Simulation summary

ωB97X-D3(BJ) predicts that gaseous Ir(OH)3⁻ (doublet, anion of: trihydroxoiridium) has a zero-point energy correction of 1.093 eV, an ω_min (harmonic) of 126 cm-1 and a maximum harmonic vibrational wavenumber of 3817 cm-1. ωB97X-D3(BJ) gives gaseous Ir(Me-amd) (name: (N,N'-dimethylacetamidinato)iridium) a zero-point energy correction of 3.592 eV.